DFT results

| Formula | Symmetry | System | Theory | Remark | Result |
|---|---|---|---|---|---|
| LaBiCu2O2S2 | No. 99 | V_La defect, under the most favorable growth conditions for the defect | r²SCAN with HSE06 band edges | further charges may be stable | defect formation energy ΔH_D,q (q = -3, E_F = E_V) 4.16 eV |
| AgFe(SeO3)2 | No. 33 | (100) face, O termination above O, Se, O and Ag | r²SCAN+U | - | outward relaxation of surface O atoms relative to the slab center 0.35 Å |
| La5Sn3 | No. 140 | (211) face, La termination above La and La | DFT (r2SCAN) | - | mean tensile surface stress (τ_11 + τ_22)/2 1.2 N/m |
| CmPt2 | Fd-3m | (111) surface, ending in Cm over Pt | DFT (r2SCAN) | - | WF 3.70 eV |